hydroxylated wurtzite ZnO(10-10), with 3.0 terminal OH, 3.0 bridging OH and 3.0 H2O per nm², surface O atom (bonded to 3 Zn, and to Mg of the adsorbate; 1.4 Å below the adsorbate-free surface's top heavy atom) beside the adsorbed product of the step O-H* + MgCp2 → O-Mg(C5H5)* + CpH, coverage 0.75 per nm²
functional: PBEsol ΔSCF on r2SCAN+rVV10 geometries
remark: its lab check passed, but had no case like this; the product may have lower forms
O 1s core ionization energy (relative to the vacuum level of the surface with no adsorbate, calibrated using one experimental peak): 535.13 eV
oxygen 1s core-electron binding energy shift (ΔCEBE) from the same level in the substrate: 0.09 eV